First-principles data

GaPbO3 [P-31m] / PBEsol / GH: 25.95 GPa / E_Hill: 69.62 GPa / C11: 162.5 GPa / C12: 63.53 GPa / C13: 35.51 GPa / C33: 96.80 GPa